Calculated properties

Within r2SCAN, tetragonal CdCu2O4 [I41/a] (calculated at 600 K) is found to have a cubic forces at classical thermal displacements percent of harmonic of 21, a four phonon percent of heat carrying phonons scattering of 12 and a tunnelling percent of conductivity of 12. monoclinic Ag3Ca2AsO6 [C2/m] was studied in r2SCAN, where its mean longitudinal polar phonon equals 66 meV. FeB-type HfSi [Pnma] (calculated at 600 K) was studied in r2SCAN, where its frequency below which heat is carried (50%) equals 86 cm-1 and its frequency below which heat is carried (90%) equals 129 cm-1. Sc5GeTe4 [I4/m] was studied in r2SCAN, where its states at Fermi level with spin-orbit coupling equals 0.64 per eV per atom. Within HSE06 + SOC, hole transport in cubic Bi2Mg6PN [Fm-3m] is found to have a Seebeck coefficient at 900 K (doping 1e+18 per cm³) of 175 μV/K, a Seebeck coefficient at 900 K (doping 1e+19 per cm³) of 351 μV/K, a Seebeck coefficient at 900 K (doping 1e+20 per cm³) of 190 μV/K and a Seebeck coefficient at 900 K (doping 1e+21 per cm³) of 102 μV/K. N-type conduction in half-Heusler SnPdHf was studied in HSE06 + SOC, where its Seebeck coefficient at 900 K (doping 1e+18 per cm³) equals -90 μV/K, its Seebeck coefficient at 900 K (doping 1e+19 per cm³) equals -290 μV/K, its Seebeck coefficient at 900 K (doping 1e+20 per cm³) equals -269 μV/K and its Seebeck coefficient at 900 K (doping 1e+21 per cm³) equals -106 μV/K. cubic Cs2MgFeC6N6 [Fm-3m] was studied in HSE06, where its electronic permittivity equals 2.74, its refractive index equals 1.65, its birefringence equals 0.000, its reflectance below the gap equals 0.061 and its electronic polarisability equals 24.5 Å³ per formula unit. monoclinic In2Ag2GeS6 [Cc] (calculated at 300 K) was studied in r2SCAN, where its frequency below which heat is carried in 100 nm grains (50%) equals 22 cm-1 and its frequency below which heat is carried in 100 nm grains (90%) equals 96 cm-1. Within r2SCAN and r2SCAN+rVV10, Mg3CdTe4 [P-43m] (remark: signs depend on the cell's orientation) is found to have a Pockels coefficient (r41) of -2.61 pm/V. rhombohedral Al7Cu2Y2La [R-3m] was studied in r2SCAN, where its resistivity at 300 K (a) equals 22 μΩ cm and its resistivity at 300 K (c) equals 29 μΩ cm. Within r2SCAN, orthorhombic HoTeO3Cl [Pnma] (calculated at 600 K) is found to have a cubic forces at classical thermal displacements percent of harmonic of 23, a four phonon percent of heat carrying phonons scattering of 34 and a tunnelling percent of conductivity of 34. Holes in wurtzite InP [P63mc] was studied in PBEsol on HSE06 bands + SOC, where its drift mobility at 300 K equals 170 cm²/(V s), its weighted mobility at 300 K equals 89 cm²/(V s), its diffusion coefficient at 300 K equals 4.4 cm²/s, its momentum relaxation time at 300 K equals 70 fs, its acoustic branches share of resistance to nearest 5 percent equals 15 and its conductivity mass at 300 K equals 0.74 m_e. Rb3VO(CO3)(O2)2 [Cm] was studied in r2SCAN (remark: signs depend on the cell's orientation), where its piezoelectric strain coefficient (d11) equals -0.5 pC/N, its piezoelectric strain coefficient (d12) equals -5.4 pC/N, its piezoelectric strain coefficient (d13) equals 5.5 pC/N, its piezoelectric strain coefficient (d15) equals 8.8 pC/N, its piezoelectric strain coefficient (d24) equals -4.4 pC/N and its piezoelectric strain coefficient (d26) equals -18.6 pC/N. cubic Co20Mn3B6 [Fm-3m] was studied in r2SCAN, where its mean linear thermal expansion at 300 K equals 12.8 ppm/K, its mean linear thermal expansion from 300 to 1000 K equals 14.4 ppm/K, its fully quasi harmonic thermal expansion at 300 K equals 13.8 ppm/K, its electrons part of thermal expansion equals 0.2 ppm/K, its mean Gruneisen parameter at 300 K equals 2.09 and its thermal pressure at 300 K equals 7.7 MPa/K. Electrons in CaTiO3 [Cmcm] was studied in r2SCAN + SOC, where its Seebeck coefficient at 900 K (doping 1e+18 per cm³) equals -758 μV/K, its Seebeck coefficient at 900 K (doping 1e+19 per cm³) equals -559 μV/K, its Seebeck coefficient at 900 K (doping 1e+20 per cm³) equals -363 μV/K and its Seebeck coefficient at 900 K (doping 1e+21 per cm³) equals -180 μV/K. monoclinic ClO2BF4 [Cc] was studied in r2SCAN+rVV10 (remark: without LO-TO splitting), where its top optical phonon equals 1337 cm⁻¹. Within r2SCAN + SOC, n-type conduction in antarcticite (CaCl2·6H2O) is found to have a Seebeck coefficient at 600 K (doping 1e+18 per cm³) of -485 μV/K, a Seebeck coefficient at 600 K (doping 1e+19 per cm³) of -290 μV/K and a Seebeck coefficient at 600 K (doping 1e+20 per cm³) of -118 μV/K. Within r2SCAN + SOC, hole transport in monoclinic GaCa2GeP [P21/m] (remark: The undoped crystal's own electrons and holes change the coefficient by 10 μV/K or more up to 10¹⁹ per cm³ at 300 K, up to 10¹⁹ at 600 K and up to 10²⁰ at 900 K, and the second set's often at heavier doping and lower temperature too. Those values hang on the gap, and on giving electrons and holes the same relaxation time. r2SCAN usually makes a gap too narrow. HSE06 gives these bands a gap of 0.34 eV) is found to have a Seebeck coefficient at 600 K (doping 1e+18 per cm³) of 40 μV/K, a Seebeck coefficient at 600 K (doping 1e+19 per cm³) of 71 μV/K and a Seebeck coefficient at 600 K (doping 1e+20 per cm³) of 99 μV/K. cubic Li2NaSb [Fm-3m] (calculated at 300 K) was studied in r2SCAN, where its lattice thermal conductivity equals 3.7 W/(m K), its isotopically pure lattice thermal conductivity equals 3.8 W/(m K), its lattice thermal conductivity in 100 nm grains equals 3.1 W/(m K), its lattice thermal diffusivity equals 1.9 mm²/s, its isochoric heat capacity equals 1.92 MJ/(m³ K) and its heat capacity weighted anharmonic linewidth percent of frequency equals 2.0. Within r2SCAN, half-Heusler BiCuMg is found to have a mean on site force constant (Mg) of 52 N/m, a mean on site force constant (Cu) of 72 N/m and a mean on site force constant (Bi) of 104 N/m. pyrochlore Mn2Y2O7 (calculated at 300 K) was studied in r2SCAN+U, where its frequency below which heat is carried (50%) equals 70 cm-1 and its frequency below which heat is carried (90%) equals 244 cm-1. SrHfN2 [P4/nmm] was studied in r2SCAN, where its rms displacement along one axis at 0 K (Sr) equals 0.043 Å, its rms displacement along one axis at 0 K (Hf) equals 0.027 Å and its rms displacement along one axis at 0 K (N) equals 0.060 Å. orthorhombic Nb2SrO4 [Pbcm] was studied in r2SCAN + SOC, where its undoped conductivity over relaxation time (900 K) equals 0.0023 ×10¹⁸ per Ω m s. orthorhombic AlCaPO [Pmc21] was studied in r2SCAN, where its highest polar longitudinal frequency equals 725 cm-1.